Calculated properties

* Pca21 Al:HfO₂ (6.25% Al on the cation sublattice, 1.56% compensating V_O on the O sublattice, dopants filling adjacent (001) cation planes in sequence), stress-free, Hf30Al2O63 cell: DFT (r2SCAN) (remark: not checked against measurements) lattice constant a 5.241 Å, lattice constant b 5.016 Å, lattice constant c 5.050 Å
* polar orthorhombic ZrO₂ (space group 29) with a cation-site Ti fraction of 12.5%, (111) film at 0% biaxial strain, one quasi-random Zr28Ti4O64 cell: DFT (LDA) (remark: not checked against measurements) lattice constant a 5.190 Å, lattice constant b 4.966 Å, lattice constant c 4.996 Å
* zinc blende GaN with Zn on 16.7% of the cation sites and Zr on 16.7% of the cation sites, stress-free, one quasi-random Ga32Zn8Zr8N48 cell: DFT (LDA) (remark: not checked against measurements) lattice constant a 4.546 Å
* layered hexagonal phase of GaN containing zinc at 8.33% and hafnium at 8.33% of the cation sites, constrained to stay flat, stress-free, one quasi-random Ga40Zn4Hf4N48 cell: DFT (r2SCAN) (remark: not checked against measurements) lattice constant a 3.344 Å, lattice constant c 4.750 Å
* BaTiO₃ (perovskite, 8 f.u. cell, 6 Zr in place of Ti), one quasi-random cell, stress-free, space group Cmc21, pseudocubic axes a ≤ b ≤ c: DFT-PBEsol (remark: not checked against measurements) lattice constant a 4.123 Å, lattice constant b 4.123 Å, lattice constant c 4.163 Å, volume per formula unit 70.77 Å³, mean bond angle at the anions that join octahedra 172.5 degrees, largest deviation of a cell angle from 90° 0.1 degrees
* polar orthorhombic (Pca21) HfO2 with Dy on 6.25% of the cation sites and compensating vacancies on 1.56% of the O sites, stress-free, one quasi-random Hf30Dy2O63 cell: DFT (r2SCAN) (remark: not checked against measurements) lattice constant a 5.264 Å, lattice constant b 5.047 Å, lattice constant c 5.089 Å
* wurtzite-type Al₀.₇₅Sc₀.₂₅N with lanthanum substituted on 16.7% of the cation sites, (0001) film at -3% biaxial strain, one quasi-random Al28Sc12La8N48 cell: DFT (r2SCAN) (remark: not checked against measurements) lattice constant a 3.269 Å, lattice constant c 5.374 Å
* NaTl (Cmcm, no. 63), axes c < b < a: DFT (r2SCAN) lattice constant a 9.579 Å, lattice constant b 7.944 Å, lattice constant c 6.184 Å
* wurtzite-type GaN with scandium substituted on 25% of the cation sites, stress-free, one quasi-random Ga36Sc12N48 cell: r²SCAN+rVV10 lattice constant a 3.267 Å, lattice constant c 5.192 Å
* Ca/Hf co-doped rocksalt GaN with 8.33% Ca and 8.33% Hf on the cation sites, stress-free, one quasi-random Ga40Ca4Hf4N48 cell: r²SCAN+rVV10 (remark: not checked against measurements) lattice constant a 4.314 Å
* wz-AlN:Ca,V with 33.3% Ca and 16.7% V as percentages of all cation sites, stress-free, one quasi-random Al24Ca16V8N48 cell: hybrid DFT (HSE06) (remark: not checked against measurements) lattice constant a 3.341 Å, lattice constant c 5.358 Å
* layered hexagonal phase of GaN containing zinc at 4.17% and zirconium at 4.17% of the cation sites, constrained to stay flat, stress-free, one quasi-random Ga44Zn2Zr2N48 cell: r²SCAN+rVV10 (remark: not checked against measurements) lattice constant a 3.323 Å, lattice constant c 4.711 Å